Computed values

Ru2Co2Cu3Al7 (P4mm), +2.4% biaxial strain in the (001) plane by PBE => density of states N(E) averaged over approximately E_F ± 0.4 eV 0.440 states/eV per atom, DOS spin polarization near E_F 0.07 %, maximum local spin moment 0.406 μB, E_strain 7.219 meV per atom, average in-plane stress (tensile positive) 3.627 GPa
Ag5CuSn2 intermetallic (P2_1/m), -1.2% strain applied along the [001] axis by PBEsol => density of states N(E) averaged over approximately E_F ± 0.4 eV 0.253 states/eV per atom, E_strain 0.587 meV per atom, σ_uniaxial (tensile > 0) -0.965 GPa
B4N3P (P3m1) by PBE+D3(BJ) => density of states N(E) averaged over approximately E_F ± 0.4 eV 0.061 states/eV per atom
NiIr intermetallic (Imma) by PBE => density of states N(E) averaged over approximately E_F ± 0.4 eV 1.607 states/eV per atom, DOS spin polarization near E_F -5.72 %, maximum local spin moment 0.263 μB, energy relative to the P4/mmm ordering 13.87 meV per atom
Ru3RhCo2Al6 intermetallic (Cmmm), biaxially strained by -0.8% in the (001) plane by BLYP => density of states N(E) averaged over approximately E_F ± 0.4 eV 0.554 states/eV per atom
ordered PtGe0.25Si0.75 (Pmc2_1) by rSCAN => density of states N(E) averaged over approximately E_F ± 0.4 eV 0.230 states/eV per atom
orthorhombic IrSi by r2SCAN => density of states N(E) averaged over approximately E_F ± 0.4 eV 0.343 states/eV per atom
CoGa3 intermetallic (P4_2/mnm), -0.5% strain applied along the [001] axis by LDA (remark: doubtful: the average over energy may be far from the value at the Fermi level itself, and can even change the other way) => density of states N(E) averaged over approximately E_F ± 0.4 eV 0.339 states/eV per atom
Ti5Ge3 (P63/mcm), -1% uniaxial strain along [1-100] by PBE => density of states N(E) averaged over approximately E_F ± 0.4 eV 0.722 states/eV per atom
molybdenum rhenium sulfide Mo3ReS8 (Pm), (001) in-plane biaxial strain of +1.6%, no out-of-plane cell relaxation by GFN1-xTB (tight binding) (remark: doubtful: it relaxed to a cell whose proportions differ from the given one's by over 8%) => density of states N(E) averaged over approximately E_F ± 0.4 eV 0.233 states/eV per atom, E_strain 5.016 meV per atom, average in-plane stress (tensile positive) 2.835 GPa
SnSi5C2Ge4 (Cm) by LDA => density of states N(E) averaged over approximately E_F ± 0.4 eV 0.063 states/eV per atom
CoPtSSe (P-6m2) by r2SCAN (remark: not the ground state) => density of states N(E) averaged over approximately E_F ± 0.4 eV 0.550 states/eV per atom, DOS spin polarization near E_F -6.45 %, maximum local spin moment 1.620 μB
VZr intermetallic (Pm-3m) by PBE+rVV10L => density of states N(E) averaged over approximately E_F ± 0.4 eV 1.149 states/eV per atom, maximum local spin moment 1.941 μB
W2MoReS8 (Pmm2), +0.75% biaxial strain in the (010) plane by PBE => density of states N(E) averaged over approximately E_F ± 0.4 eV 0.234 states/eV per atom
molybdenum oxide MoO2 (Pbcn), at 5 GPa by LDA => density of states N(E) averaged over approximately E_F ± 0.4 eV 0.387 states/eV per atom
CoIr intermetallic (P4/mmm) by PBE => density of states N(E) averaged over approximately E_F ± 0.4 eV 1.390 states/eV per atom, DOS spin polarization near E_F -7.04 %, maximum local spin moment 0.958 μB
titanium molybdenum chromium nitride TiMo4Cr3N8 (P3m1), at 4 GPa by LAK => density of states N(E) averaged over approximately E_F ± 0.4 eV 0.521 states/eV per atom
potassium sodium chromium chloride K3NaCrCl6 (R-3m), at 4 GPa by LDA => density of states N(E) averaged over approximately E_F ± 0.4 eV 0.205 states/eV per atom, DOS spin polarization near E_F 100 %, maximum local spin moment 3.920 μB
MnFePtNi9 (Amm2) by PBEsol => density of states N(E) averaged over approximately E_F ± 0.4 eV 1.130 states/eV per atom, DOS spin polarization near E_F -38.89 %, maximum local spin moment 3.125 μB
gold vanadium oxide Au4V2O7 (P-3m1) by RPBE (remark: doubtful) => density of states N(E) averaged over approximately E_F ± 0.4 eV 0.322 states/eV per atom
AlB2P3 (P-6m2) by LDA => density of states N(E) averaged over approximately E_F ± 0.4 eV 0.240 states/eV per atom
lithium iron arsenide LiFeAs (P4/nmm), NSP calculation by r2SCAN => density of states N(E) averaged over approximately E_F ± 0.4 eV 0.589 states/eV per atom
TaNbMo2Co8 intermetallic (P3m1), -1% strain applied along the [1-100] axis by PBEsol => density of states N(E) averaged over approximately E_F ± 0.4 eV 1.471 states/eV per atom, DOS spin polarization near E_F -2.88 %, maximum local spin moment 0.174 μB, E_strain 1.431 meV per atom, σ_uniaxial (tensile > 0) -3.838 GPa
titanium molybdenum aluminum carbide Ti2MoAlC2 (P6_3mc), (11-20) in-plane biaxial strain of -3%, no out-of-plane cell relaxation by r2SCAN => density of states N(E) averaged over approximately E_F ± 0.4 eV 0.317 states/eV per atom, E_strain 36.14 meV per atom, average in-plane stress (tensile positive) -16.57 GPa